First-principles data

GGA-PBEsol predicts that ordered Mo0.5W0.5O3 (space group P4/mmm) (+1.5% biaxial (001) strain at constant perpendicular cell length) has a softest optical mode frequency at q = 0 (negative if unstable) of -421.7 1/cm. GGA-PBEsol predicts that ordered In0.5Al0.5P (space group P-4m2) ((001) biaxial strain, ε = +1%) has an ε⊥ (normal to the (001) plane) of -1.121 %.